Simulation summary

pair of bare W(110) and, as its reference, amorphous SiO$_{2}$ with 4.1 OH/nm², initial uptake of tricarbonyl(trimethylenemethane)ruthenium after the inhibitor 3-hexyne (100 Pa; a layer with a one-molecule gap in each cell wherever it stays), 10 Pa precursor partial pressure by transition-state theory on rev-vdW-DF2//r2SCAN+rVV10 (no better than guessing on published processes) (remark: this method missed its lab check on sticking probabilities; first steps on ideal surfaces, not a film's selectivity; one patch of a glass that a learned potential made; the reference surface relaxed to a lower form; the slab has a lower form; this approach missed its lab check on selectivity; uptake on W(110) is rough) → log10 of the W(110)/SiO$_{2}$ uptake rate ratio at 150 °C 3.8